DFT results

* otherwise clean InAs(001)-β2(2×4), reaction C2H5* → C2H5(g) (desorption of a radical) at a surface As atom, a neighbouring As bears nothing, the dimer is a top one, 2.96 nm² cell: r²SCAN+rVV10 (remark: not checked against measurements) energy cost of desorption 1.45 eV